{"compound": "ZrO2:Pb (3.12 cat%) in the monoclinic P21/c phase with compensating V_O on 1.56% of sites", "system": "0 GPa, Zr31PbO63 quasirandom supercell, single configuration", "method": "HSE06", "remark": "not checked against measurements", "calculated bandgap energy (counting any defect levels) [eV]": 4.0}
{"compound": "alpha-quartz silica", "space_group": "P3221", "system": "point defect Br_O, total spin moment of 0 μB in the +1 charge state and 1 μB in the 0 charge state", "method": "HSE06", "remark": "such energies were too low in their lab check", "vertical defect-to-conduction-band transition energy, initial charge 0 [eV]": 5.50, "vertical PL energy, valence band hole captured by the defect at q = 0 [eV]": 2.32}
{"compound": "β-Si3N4(0001) with 6.0 NH2 and 6.0 NH per nm²", "system": "etch step (*N)2(*NH)SiCl + H2O(g) → (*N)2SiCl(OH)···*NH2 (H2O adding across the Si-N back bond (to *NH)), 1.50 nm² cell", "method": "HSE06-D3(BJ)//r²SCAN+rVV10 with a ωB97M-V cluster correction", "remark": "r2SCAN+rVV10 missed its lab check on barriers", "forward barrier from the adsorbed state [eV]": 1.94, "transition-state energy relative to the separated reactants [eV]": 1.54}
{"compound": "clean Si(001)-(2×1) under −3.0% biaxial strain", "system": "reaction C (second layer) + Si (top layer) → C (top layer) + Si (second layer) (direct exchange between the top two layers; the two bonded atoms swap places directly, with no adatom or vacancy to help), 2.22 nm² surface cell", "method": "rev-vdW-DF2//r²SCAN+rVV10", "remark": "not checked against measurements; a bare dimer is flat rather than buckled in some state; its electronic state is in doubt", "energy barrier [eV]": 2.64, "reverse reaction barrier [eV]": 2.65}
{"compound": "InGaZnO4 with an amorphous structure", "system": "In atom (neighbours O at 2.08, 2.09, 2.10, 2.20 and 2.32 Å; nearest metal In at 3.10 Å; 2.28 Å from the defect) at an O vacancy (charge +1; the missing O was bonded to 1 In, 2 Ga and 1 Zn; nearest metals Ga at 1.8 Å, Zn at 2.1 Å, In at 2.3 Å, Ga at 2.3 Å and Ga at 3.4 Å)", "method": "r2SCAN", "remark": "a learned potential made the glass; it may ionize in a larger cell; this form is never the stable one in HSE06", "N_s↑ − N_s↓ in the atom's PAW sphere [electrons]": 0.014, "α minus β p-electron population in the atom's PAW sphere [electrons]": 0.007, "d-projected spin population within the atomic PAW sphere [electrons]": 0.005}
{"compound": "α-tellurium dioxide", "space_group": "P41212", "system": "point defect Mg_Te", "method": "r2SCAN", "nearest-neighbour Mg–O distance, charge state 0 [angstrom]": 1.99, "magnitude of the Mg displacement from its lattice site for defect charge 0 [angstrom]": 0.30, "nearest-neighbour Mg–O distance, charge state -2 [angstrom]": 1.93, "magnitude of the Mg displacement from its lattice site for defect charge -2 [angstrom]": 0.26}
{"compound": "reaction Ru(Me-amd)2* → Ru(CH3NC(CH3)NCH2)(Me-amd)* + H* on Ru/Si-terminated CsCl-type RuSi(110)", "system": "Me-amd: N,N'-dimethylacetamidinate", "method": "optB88-vdW//rev-vdW-DF2", "remark": "the same calculation in rev-vdW-DF2 missed its lab check; the barrier may be far too high, as the path may not begin at the reactant's lowest pose", "activation energy from the adsorbed reactant [eV]": 1.46}
{"compound": "ZrO2:(Y,Nb) in the polar Pca2₁ phase, on 6.25% and 6.25% of cation sites respectively", "system": "ε_biax = +2%, (001) film, one Zr28Y2Nb2O64 SQS, monodomain, axes: 1 long, 3 along P (P = 0 in fluorite)", "method": "r²SCAN+rVV10", "remark": "not checked against measurements", "piezoelectric stress coefficient e33 [C/m2]": -2.46, "piezoelectric stress coefficient e31 [C/m2]": -3.46, "piezoelectric stress coefficient e32 [C/m2]": -2.43, "piezoelectric stress coefficient e15 [C/m2]": -0.60, "piezoelectric stress coefficient e24 [C/m2]": 0.60}